Simulation summary

Crystal	Space group	Functional	Lowest zone-center optical phonon frequency (negative if imaginary) [cm⁻¹]	Average high-frequency dielectric constant	Polarization-averaged long-wavelength refractive index
ScAgCl4	P2/m	PBE+D3(BJ)	30.18	3.758	1.939